DFT results

Crystal & Space group & Case & Functional & Result \\
\hline
Zr$_3$Ba$_4$Se$_{10}$ & #139 & - & r2SCAN meta-GGA & a-axis lattice constant 5.244 Å; c-axis length 37.24 Å; D$_{calc}$ 5.229 g/cm³; avg. NN distance r$_{NN}$ 2.811 Å \\
GeSi5 & C222 & -1.5% biaxial strain in the (001) plane & HSE06 hybrid DFT & calculated band gap 0.87 eV \\